{"compound": "YB12(110) grown on HfSe3(001)", "method": "r²SCAN+rVV10", "minimum distance across the interface d_min [angstrom]": 2.10, "interfacial dipole energy [eV]": -1.44}